Q: What does r2SCAN meta-GGA give for rhombohedral Ni₃Au₃Sn₂ in R3̄m?
A: The electronic DOS in a window of about ±0.2 eV centered on the Fermi energy is 0.446 states/eV per atom.

Q: What does GGA-PBE give for tetragonal MnFe₃ in P4/mmm?
A: The electronic DOS in a window of about ±0.2 eV centered on the Fermi energy is 1.112 states/eV per atom, the average Fermi velocity is 2.578 10⁵ m/s, the spin polarization around the Fermi energy is 49.12 % and the largest on-site spin moment is 2.159 Bohr magnetons.

Q: What does GGA-PBEsol give for orthorhombic Ta₂IrCo₅ in Amm2 (-2.4% biaxial strain in the (010) plane)?
A: The electronic DOS in a window of about ±0.2 eV centered on the Fermi energy is 0.911 states/eV per atom, the strain energy is 23.76 meV/atom and the mean in-plane stress (negative in compression) is -12.87 GPa.

Task: estimate the rSCAN result for hexagonal ScMgGe in P6₃/mmc.
Answer: electronic DOS in a window of about ±0.2 eV centered on the Fermi energy 0.378 states/eV per atom

Task: estimate the GGA-PBE result for CSi3 in R3m (+2.4% biaxial strain in the (0001) plane, other dimensions held).
Answer: electronic DOS in a window of about ±0.2 eV centered on the Fermi energy 0.166 states/eV per atom, average Fermi velocity 5.352 10⁵ m/s and mean in-plane stress (negative in compression) 4.489 GPa

Task: estimate the r2SCAN meta-GGA result for tetragonal ZnPbSe₂ in P4mm (on the lattice of ZnPbS2).
Answer: electronic DOS in a window of about ±0.2 eV centered on the Fermi energy 0.188 states/eV per atom and average Fermi velocity 5.627 10⁵ m/s

Task: estimate the GGA-PBE result for TiSnS4 in P2/m.
Answer: electronic DOS in a window of about ±0.2 eV centered on the Fermi energy 0.168 states/eV per atom

Task: estimate the revTPSS result for hexagonal CdGeSe₂ in P6̄m2 (remark: doubtful).
Answer: electronic DOS in a window of about ±0.2 eV centered on the Fermi energy 0.302 states/eV per atom

Q: What does vdW-DF-cx give for CaCuO2 in P4/mmm?
A: The electronic DOS in a window of about ±0.2 eV centered on the Fermi energy is 0.183 states/eV per atom and the average Fermi velocity is 6.473 10⁵ m/s.

Q: What does MS2 give for HfRuNbN3 in Imm2 (at 16 GPa)?
A: The electronic DOS in a window of about ±0.2 eV centered on the Fermi energy is 0.279 states/eV per atom.

Q: What does GGA-PBEsol give for BaSrNiAsO6 in F-43m (+3% uniaxial strain along [001]) (remark: doubtful)?
A: The electronic DOS in a window of about ±0.2 eV centered on the Fermi energy is 0.445 states/eV per atom.

Q: What does DFT-LDA give for ScGe3B3 in R3m?
A: The electronic DOS in a window of about ±0.2 eV centered on the Fermi energy is 0.489 states/eV per atom.